## hexagonal Co(0001)/hexagonal BN(0001) Schottky contact, coincidence cell 2
r2SCAN+rVV10 with HSE06 band edges results
remark: this method failed a lab check: a barrier's change between two metals on one substrate
electron barrier height: 2.46 eV
hole barrier height: 3.06 eV

## amorphous Lu0.7Al0.3O1.5 on 4H-SiC
r2SCAN with hybrid band edges results
remark: a learned potential made the glass; this method failed a lab check: barrier for electrons
conduction-edge offset (insulator minus the semiconductor): 0.571 eV

## cubic TiN(100)/orthorhombic Sr2Nb2O7(010) Schottky contact
r2SCAN+rVV10 with HSE06 band edges results
remark: this method failed a lab check: a barrier's change between two metals on one substrate
electron barrier height: -0.0563 eV
hole barrier height: 4.11 eV

## hexagonal Ti(10-11)/cubic CsCl(110) Schottky contact
r2SCAN+rVV10 with HSE06 band edges results
remark: this method failed a lab check: a barrier's change between two metals on one substrate
electron barrier height: 1.21 eV
hole barrier height: 5.38 eV

## fcc Ac(110)/cubic SrF2(110) Schottky contact, coincidence cell 2
r2SCAN+rVV10 with HSE06 band edges results
remark: this method failed a lab check: a barrier's change between two metals on one substrate
electron barrier height: 1.31 eV
hole barrier height: 7.76 eV

## fcc Pt(100)/cubic Lu2O3(100) Schottky contact
r2SCAN+rVV10 with HSE06 band edges results
remark: this method failed a lab check: a barrier's change between two metals on one substrate
electron barrier height: 2.86 eV
hole barrier height: 2.85 eV

## orthorhombic PtGe(001)/rock-salt LiF(100) Schottky contact
r2SCAN+rVV10 with HSE06 band edges results
remark: this method failed a lab check: a barrier's change between two metals on one substrate
electron barrier height: 6.77 eV
hole barrier height: 5.08 eV

## L12 NbIr3(100)/zinc-blende BeTe(100) Schottky contact, coincidence cell 2
r2SCAN+rVV10 with HSE06 band edges results
remark: this method failed a lab check: a barrier's change between two metals on one substrate
electron barrier height: 2.24 eV
hole barrier height: 0.140 eV

## cubic Nb3Pt(110)/cubic ZnS(110) Schottky contact
r2SCAN+rVV10 with HSE06 band edges results
remark: this method failed a lab check: a barrier's change between two metals on one substrate
electron barrier height: 1.39 eV
hole barrier height: 2.01 eV

## hexagonal MnAs(10-10)/cubic SrTiO3(110) Schottky contact
r2SCAN+rVV10 with HSE06 band edges results
remark: this method failed a lab check: a barrier's change between two metals on one substrate
electron barrier height: 0.132 eV
hole barrier height: 3.20 eV

## ML SnO/Sb(0001)
r2SCAN+rVV10 with HSE06 band edges results
remark: this method failed a lab check: a barrier's change between two contacts, against spectra
electron barrier height: 1.78 eV
hole barrier height: 2.21 eV

## fcc Ac(111)/cubic LiCl(100) Schottky contact, coincidence cell 2
r2SCAN+rVV10 with HSE06 band edges results
remark: this method failed a lab check: a barrier's change between two metals on one substrate
electron barrier height: 2.24 eV
hole barrier height: 5.65 eV

## P63/mmc TaS2(0001) on Fm-3m SrSe(100)
r2SCAN+rVV10 with HSE06 band edges results
remark: this method failed a lab check: a barrier's change between two metals on one substrate
electron barrier height: 2.77 eV
hole barrier height: 0.173 eV

## Pd(001)/YPO4(100) (zircon structure) interface
r2SCAN+rVV10 with HSE06 band edges results
electron barrier height: 4.20 eV

## ML ZrSe2/Tl(10-10)
r2SCAN+rVV10 with HSE06 band edges results
remark: this method failed a lab check: a barrier's change between two contacts, against spectra
electron barrier height: 0.208 eV
hole barrier height: 0.834 eV

## fcc Pt(100)/hexagonal GaN(10-10) Schottky contact
r2SCAN+rVV10 with HSE06 band edges results
remark: this method failed a lab check: a barrier's change between two metals on one substrate
electron barrier height: 1.82 eV
hole barrier height: 1.38 eV
experiment: Pt on GaN: Schottky barrier for electrons = 1.08 eV, Schottky barrier for holes = 1.4 eV (p-type, chemically cleaned, air-exposed, SXPS)

## fluorite-type PtIn2(111)/cubic BeS(111)B Schottky contact
r2SCAN+rVV10 with HSE06 band edges results
remark: this method failed a lab check: a barrier's change between two metals on one substrate
electron barrier height: 1.97 eV
hole barrier height: 2.11 eV

## I4/mmm In(101) on I41/amd ZrSiO4(100)
r2SCAN+rVV10 with HSE06 band edges results
remark: this method failed a lab check: a barrier's change between two metals on one substrate
electron barrier height: 1.61 eV
hole barrier height: 4.88 eV

## tetragonal Mo3B2(100)/cubic CaO(100) Schottky contact
r2SCAN+rVV10 with HSE06 band edges results
remark: this method failed a lab check: a barrier's change between two metals on one substrate
electron barrier height: 1.53 eV
hole barrier height: 3.78 eV

## hexagonal Tc(0001)/rhombohedral CdCl2(0001) Schottky contact
r2SCAN+rVV10 with HSE06 band edges results
remark: this method failed a lab check: a barrier's change between two metals on one substrate
electron barrier height: 0.699 eV
hole barrier height: 4.16 eV

## Fm-3m Au(110) on P42/mnm SnO2(100), fit 2
r2SCAN+rVV10 with HSE06 band edges results
remark: this method failed a lab check: a barrier's change between two metals on one substrate
electron barrier height: -0.245 eV
hole barrier height: 3.10 eV
experiment: Au on SnO2: Schottky barrier for electrons = 0.98 eV (298 K, photoresponse)

## hexagonal V2AlC(0001)/tetragonal AlGaAs2(100) [zincblende (110)] Schottky contact
r2SCAN+rVV10 with HSE06 band edges results
remark: this method failed a lab check: a barrier's change between two metals on one substrate
electron barrier height: 0.640 eV
hole barrier height: 1.11 eV

## cubic Ir(100)/cubic SnF3(100) Schottky contact
r2SCAN+rVV10 with HSE06 band edges results
remark: this method failed a lab check: a barrier's change between two metals on one substrate
electron barrier height: 2.88 eV
hole barrier height: 1.10 eV

## Pnma IrGe(001) on Fm-3m CaS(100)
r2SCAN+rVV10 with HSE06 band edges results
remark: this method failed a lab check: a barrier's change between two metals on one substrate
electron barrier height: 1.23 eV
hole barrier height: 2.16 eV